DFT results

Within r2SCAN meta-GGA, Co1 Pt3 Si4 [Cmc2$_1$] is found to have a density of states N(E) averaged over approximately E$_F$ ± 0.4 eV of 0.229 states/eV per atom.